At the rev-vdW-DF2//r2SCAN+rVV10 level, the reaction HF(g) → F(surface) + 1/2 H2(g) on Al(111) surface carrying 14.5 adsorbed fluorine atoms per nm², with no termination before adsorption (in-plane supercell area: 0.83 nm2) (remark: r2SCAN+rVV10 missed its lab check; a rebuilt layer, which a real surface needn't reach) shows a mean ΔE_rxn from zero up to this coverage of -1.79 eV.